crystal; space group; theory; density [g cm⁻³]; average nearest-neighbor distance ⟨dNN⟩ [Å]; a-axis length [Å]; b-axis lattice constant [Å]; lattice parameter c [Å]; ⟨d⟩ from the Zr site to its 13 NNs [Å]
CoZrSi2; Pmn21; PBE; 5.989; 2.439; 3.830; 5.762; 5.185; 2.962